DFT results

Crystal, Space group, Case, Theory, Remark, Result
Li₂PtO₃ (010) surface, "C2/m, #12", slab thickness = 13.5 Å, DFT (r2SCAN), -, average nearest-neighbor distance 2.005 Å; separation of the film's two opposite outermost atomic planes 12.34 Å; shortest interatomic distance 1.847 Å
Sc₄RhGa₃, -, "slab model of the (110) surface, t ≈ 9 Å, outermost Ga atoms replaced with Al", HSE12s, -, density of states N(E) averaged over approximately E_F ± 0.2 eV 0.525 states/eV per atom
LaZn₃Si, "I4mm, #107", "neutral missing Zn atom (4-fold site), 25-atom supercell, elemental reference states", r²SCAN+SOC, doubtful: it includes the strain energy of another functional's geometry, energy of formation 1.4 eV
MnFeBr₄, "R-3m, #166", "Te-on-Br substitution (next to 3 Mn), substitution level 1/16", DFT (r2SCAN), doubtful: it includes the strain energy of another functional's geometry, substitution energy 1.9 eV
CuNb₂Se₆, "C2/m, #12", "nanosheet, 1 monolayer", r²SCAN+D3(BJ)-ATM, -, workfunction 5.2 eV
gamma-Li₃PS₄, -, "neutral P-on-S antisite defect (site 1 of 3), 32-atom supercell", hybrid DFT (HSE06), doubtful, calculated largest E_g near the Fermi energy 1.633 eV
IrCoPtAl (110) surface, "P4mm, #99", slab thickness = 3.9 Å, DFT (LDA), doubtful: it includes the strain energy of another functional's geometry, surface energy per unit area 2.7 J/m2
La₂PdNiCu (010) surface, "P2₁/m, #11", slab thickness = 4.1 Å, hybrid DFT (HSE06), doubtful: it includes the strain energy of another functional's geometry, surface energy per unit area 1.0 J/m2
YSc₆GaN₈, "Pmm2, #25", "neutral missing Sc atom (site 3 of 6), 32-atom supercell, elemental reference states", DFT (r2SCAN), -, energy of formation 9.5 eV
LiGaS₂, "I-42d, #122", -, WC, -, elastic stiffness c33 62.01 GPa; elastic stiffness c44 32.16 GPa; largest normal-mode wavenumber at the simulation cell's Brillouin-zone center 388.0 1/cm; Poisson's ratio from the Hill-averaged bulk and shear moduli 0.302; longitudinal wave speed c_L in a polycrystal 4.992 km s⁻¹; transverse elastic wave velocity in the polycrystal 2.659 km s⁻¹
Nb₄VRu₃, "Cmmm, #65", -, DFT (PBEsol), -, formation energy from the elements -0.2 eV/atom
GaAl₂N₃ (010) surface, "Cc, #9", slab thickness = 4.7 Å, DFT (PBEsol), -, surface energy per unit area 2.3 J/m2
Ta2Co, I4/mcm, "Pb substituting for Co, 1 in 8", MS-B86bl, doubtful: it includes the strain energy of another functional's geometry, substitution energy 3.0 eV
CaHgBr2, R-3m, "(11-20) surface, 4.1 Å film", DFT (PBEsol), -, calculated minimum direct energy gap 3.023 eV
SnTe₅, "P2/m, #10", -, DFT (r2SCAN), -, shortest interatomic distance 2.785 Å
Mg₂Ga (10-10) surface, "R32, #155", slab thickness = 4.6 Å, AM05, doubtful: it includes the strain energy of another functional's geometry, surface energy per unit area 0.9 J/m2
Cs4H3Br, Pmmm, -, DFT (PBEsol), -, average volume per atom 36 Å³ per atom
Mg₂NiAg, "P4/mmm, #123", -, DFT (r2SCAN), -, calculated bandgap energy 0.0 eV
Ca3Ru4Ge4, I-43m, "neutral Ru vacancy, 44-atom cell", DFT (r2SCAN), -, mean outward NN displacement Δr around the defect 0.064 Å; maximum host-atom displacement Δr_max 0.122 Å
BaPd₂SnSb (010) surface, "P2₁/m, #11", slab thickness = 9.3 Å, HISS, doubtful, density of states N(E) averaged over approximately E_F ± 0.2 eV 0.534 states/eV per atom
LaCuAlSi2, I-4m2, "neutral La-on-Al antisite, 25-atom cell, from the pure elements", hybrid DFT (HSE06), doubtful: it includes the strain energy of another functional's geometry, energy of formation 1.8 eV
HfW₂O₈, "P-3m1, #164", -, r²SCAN+D3(BJ), -, average volume per atom 16 Å³ per atom
Ca₂MgSe₃ (100) surface, "Immm, #71", slab thickness = 6.1 Å, DFT (PBEsol), -, surface energy per unit area 0.9 J/m2
Ag₃TeS₃F, "R3m, #160", -, DFT (LDA), doubtful: it includes the strain energy of another functional's geometry, formation energy from the elements -0.3 eV/atom
Co₇Cu (100) surface, "Imm2, #44", slab thickness = 4.9 Å, DFT (r2SCAN), -, surface energy per unit area 2.4 J/m2
Na₂TaBiO₆, "R3, #146", "Ge-on-Bi substitution, substitution level 1/4", r²SCAN+rVV10, -, total magnetization of the cell 0.999 Bohr magnetons; highest spin magnetic moment among all atomic sites 0.110 Bohr magnetons
MgV₄AlC₂, "P-6m2, #187", "Ge-on-Al substitution, substitution level 1/4", DFT (PBEsol), -, substitution energy -0.1 eV
TiWAs2, Pmc21, -, DFT (r2SCAN), -, average volume per atom 17 Å³ per atom
Pt₂PdIn₄ (10-11) surface, "R-3m, #166", slab thickness = 7.2 Å, DFT (r2SCAN), -, average nearest-neighbor distance 2.707 Å; separation of the film's two opposite outermost atomic planes 5.534 Å; shortest interatomic distance 2.684 Å
Ti₅AlSb₂ (101) surface, "I4/mcm, #140", slab thickness = 4.6 Å, BEEF-vdW, -, workfunction 4.1 eV
MoFe₄, "I4/mmm, #139", -, DFT (PBEsol), -, calculated bandgap energy 0.0 eV
LaPdCuGa (11-20) surface, "R3m, #160", slab thickness = 6.5 Å, DFT (PBEsol), -, workfunction 3.6 eV